## monoclinic Ag₂Au₇Cd (space group C2/m, #12)
r2SCAN+rVV10 results
remark: doubtful: it includes the strain energy of another functional's geometry
energy of mixing from Au7Ag3 and Au7Cd3 in the C2/m structure: -7.505 meV/atom